Computed values

According to r2SCAN, a neutral selenium antisite on the antimony site (SeSb) (site 3 of 3) in GeBiSb3Se7 [P3m1, no. 156] (36-site supercell, all Δμ = 0 relative to the elemental phases) (remark: doubtful: it includes the strain energy of another functional's geometry) has a formation energy of 1.6 eV.
At the PBEsol level, the (0001) surface of hcp Co [P63/mmc, no. 194] (thickness t = 5.9 Å) shows a work function of 5.1 eV. In the lab, it shows a work function of 5.2 eV (single crystal, (0001) face, angle-resolved photoemission).
According to r2SCAN, yttrium substituting for lanthanum (YLa) in La-Pd-Au compound La2Pd5Au5 [P-3m1, no. 164] (1 out of 6) (remark: doubtful: it includes the strain energy of another functional's geometry) has a substitution energy of 0.4 eV.
According to PBEsol, the (100) surface of epsilon-Au3In (thickness t = 9.4 Å) has a density of states within about 0.2 eV of the Fermi level of 0.410 states/eV per atom.